TiBiFe2O6 (R3) by DFT-PBE => density of electronic states g(E) within roughly 0.2 eV on either side of the Fermi level 0.753 states/eV per atom, spin polarization P close to the Fermi level 21.03 %, highest spin moment of any atom 3.353 μB
Li2OsFeN6 (R-3), P = 16 GPa by DFT-PBE => density of electronic states g(E) within roughly 0.2 eV on either side of the Fermi level 0.565 states/eV per atom, spin polarization P close to the Fermi level 9.12 %, highest spin moment of any atom 0.268 μB
Ru2Ni2SiGe (P3m1), at 2.5 GPa by WC => density of electronic states g(E) within roughly 0.2 eV on either side of the Fermi level 0.653 states/eV per atom
WMoP2Cl2 (P-6m2) by rev-vdW-DF2 => density of electronic states g(E) within roughly 0.2 eV on either side of the Fermi level 0.703 states/eV per atom
Ti3AlB (Pm-3m), cell parameters taken from Ti3AlC by DFT-PBE => density of electronic states g(E) within roughly 0.2 eV on either side of the Fermi level 0.569 states/eV per atom
Ba2CdTeS6 (I4/m) by DFT-PBEsol => density of electronic states g(E) within roughly 0.2 eV on either side of the Fermi level 0.182 states/eV per atom
TiSeN2S (I-4m2) by DFT-r2SCAN => density of electronic states g(E) within roughly 0.2 eV on either side of the Fermi level 0.596 states/eV per atom
TiMoRu3Co3 (P4mm), at 6 GPa by WC => density of electronic states g(E) within roughly 0.2 eV on either side of the Fermi level 1.134 states/eV per atom
delafossite PtCoO2 by DFT-PBEsol (remark: doubtful) => density of electronic states g(E) within roughly 0.2 eV on either side of the Fermi level 0.166 states/eV per atom, mean magnitude of the group velocity on the Fermi surface 6.384 10⁵ m/s
HfWSbP (Imm2), -1.2% biaxial strain in the (001) plane by DFT-PBEsol => density of electronic states g(E) within roughly 0.2 eV on either side of the Fermi level 0.162 states/eV per atom
Ag5CuSn2 (Pm), -2.4% uniaxial strain along [001] by PBE+D3 => density of electronic states g(E) within roughly 0.2 eV on either side of the Fermi level 0.266 states/eV per atom
face-centered cubic Cu, ε_biax = +3% in the (110) plane, all other strains zero by WC => density of electronic states g(E) within roughly 0.2 eV on either side of the Fermi level 0.316 states/eV per atom, mean magnitude of the group velocity on the Fermi surface 10.71 10⁵ m/s